First-principles data

crystal	space group	system	functional	defect formation enthalpy ΔHf [eV]
LiHf2N3	Cmcm	neutral N vacancy, N-rich	r²SCAN	2.95
Mg2HgSe3	Cmc21	neutral Se vacancy, Se-rich	r²SCAN+rVV10	2.42
Al2Ge2O7	C2/c	neutral missing O atom, O-rich chemical potentials	r²SCAN	3.55
GeSiTe3	P-1	neutral missing Ge atom, Ge-rich chemical potentials	r²SCAN+rVV10	1.51
Sr7CaMn4Fe4O24	R3m	neutral missing O atom, O-rich chemical potentials	r²SCAN+U	0.34
Sc3Te2Se	C2/m	neutral missing Se atom, Se-rich chemical potentials	r²SCAN	4.08
CaZrGeO5	P-1	neutral O vacancy, O-rich	r²SCAN	4.10
TiSn2O6	P4_2/mnm	neutral missing O atom, O-rich chemical potentials	HSE06	4.09
HgCdTe2	P-4m2	neutral missing Cd atom, Cd-rich chemical potentials	r²SCAN+rVV10	2.09
Hf5N4	R-3m	neutral missing N atom, N-rich chemical potentials	r²SCAN	3.42
CaPdCd	Pnma	neutral missing Ca atom, Ca-rich chemical potentials	r²SCAN	2.66
scheelite-type CaMoO4	I4_1/a	neutral missing O atom, O-rich chemical potentials	r²SCAN	5.37
Pb4ZrTi3O12	I4mm	neutral missing O atom, O-rich chemical potentials	r²SCAN	5.13
o-Zr3N4	-	neutral missing N atom, N-rich chemical potentials	r²SCAN	2.86
Sc6AsSe5	C2/m	neutral Se vacancy, Se-rich	r²SCAN	4.18
Ho2GaTe	Cmcm	neutral missing Ga atom, Ga-rich chemical potentials	r²SCAN+rVV10	2.97
Nb3AlC2	P6_3/mmc	neutral missing C atom, C-rich chemical potentials	r²SCAN	1.47
Mn5Co6Ge	P-3m1	neutral missing Co atom, Co-rich chemical potentials	r²SCAN	1.50
AgGaSnSe4	I-4	neutral missing Se atom, Se-rich chemical potentials	r²SCAN	1.85
Ca2Ag5	Ibam	neutral Ca vacancy, Ca-rich	r²SCAN	1.69
MgZnS2	P-4m2	neutral missing Zn atom, Zn-rich chemical potentials	r²SCAN+rVV10	4.99
Ta3Zn2N	P4_132	neutral missing N atom, N-rich chemical potentials	r²SCAN	3.97
tetragonal zircon BiVO4	-	neutral missing O atom, O-rich chemical potentials	r²SCAN	4.90
CaPd3Ga2	P6/mmm	neutral missing Ga atom, Ga-rich chemical potentials	r²SCAN	1.98
Sr4CaO5	R-3m	neutral missing O atom, O-rich chemical potentials	r²SCAN	6.94
In3AsS2	Immm	neutral missing S atom, S-rich chemical potentials	r²SCAN	2.00
BaTeO3	P21/m	neutral O vacancy, O-rich	r²SCAN	2.97
Sc6N5	C2/m	neutral missing N atom, N-rich chemical potentials	r²SCAN	4.65
Ni2GaO4	Fd-3m	neutral missing O atom, O-rich chemical potentials	r²SCAN	3.06
low-cristobalite GaPO4	-	neutral missing Ga atom, Ga-rich chemical potentials	r²SCAN	10.53
CsCl-type PdBe	-	neutral missing Pd atom, Pd-rich chemical potentials	LDA	2.20
Sr2HoIrO6	C2/m	neutral missing O atom, O-rich chemical potentials	r²SCAN	3.98